[DFT-LDA] hexagonal AuCuFe2O4 in #187: density of states within about 0.2 eV of the Fermi energy = 1.187 states/eV per atom, near-E_F spin polarization = -19.78 %, maximum local spin moment = 3.117 Bohr magnetons
[DFT (PBEsol)] monoclinic MnPt2Co3 in #12, +0.75% uniaxial strain along [010]: density of states within about 0.2 eV of the Fermi energy = 1.546 states/eV per atom, near-E_F spin polarization = -24.59 %, maximum local spin moment = 2.904 Bohr magnetons, E(ε) − E(0) = 0.352 meV per atom, σ_uniaxial (tensile > 0) = 1.087 GPa
[DFT (r2SCAN)] LuHfTi2N4 in P2/m: density of states within about 0.2 eV of the Fermi energy = 0.377 states/eV per atom
[LAK] orthorhombic TaW3 in #71, +1.5% biaxial strain in the (100) plane: density of states within about 0.2 eV of the Fermi energy = 0.363 states/eV per atom, Fermi velocity averaged over the Fermi surface = 7.226 10⁵ m/s
[DFT (r2SCAN)] Ba3Ga4Ge2 in C2/m, +1.5% biaxial strain in the (001) plane: density of states within about 0.2 eV of the Fermi energy = 0.384 states/eV per atom, E(ε) − E(0) = 3.616 meV per atom, mean in-plane stress σ_∥ (positive = tensile) = 1.438 GPa
[hybrid DFT (HSE06)] Ti3TaTl2C2 in P3m1, at 3 GPa: density of states within about 0.2 eV of the Fermi energy = 0.251 states/eV per atom
[WC] CuAl8 in I4/mmm: density of states within about 0.2 eV of the Fermi energy = 0.327 states/eV per atom
[hybrid DFT (HSE06)] hexagonal V4ZnC2As in #187, +1.5% uniaxial strain along [11-20]: density of states within about 0.2 eV of the Fermi energy = 0.367 states/eV per atom, E(ε) − E(0) = 2.693 meV per atom, σ_uniaxial (tensile > 0) = 4.681 GPa
[hybrid DFT (HSE06)] Mn6ZnSn in P-6m2, on the lattice of Mn6ZnGe: density of states within about 0.2 eV of the Fermi energy = 0.447 states/eV per atom, near-E_F spin polarization = -58.55 %, maximum local spin moment = 3.362 Bohr magnetons
[DFT (r2SCAN)] tetragonal Mn6GaGe in #123 (remark: not the ground state; doubtful: it relaxed to a cell whose proportions differ from the given one's by over 8%): density of states within about 0.2 eV of the Fermi energy = 0.698 states/eV per atom, near-E_F spin polarization = -64.01 %, maximum local spin moment = 3.420 Bohr magnetons, atomic orbital magnetic moment (most magnetic element) = 0.000 Bohr magnetons
[DFT (r2SCAN)] tetragonal FeCo3Al2 in #123: density of states within about 0.2 eV of the Fermi energy = 0.275 states/eV per atom, maximum local spin moment = 3.124 Bohr magnetons
[SOGGA] Mg3Pd4Ga2 in P-3m1, -1.2% biaxial strain in the (0001) plane: density of states within about 0.2 eV of the Fermi energy = 0.367 states/eV per atom, mean in-plane stress σ_∥ (positive = tensile) = -3.288 GPa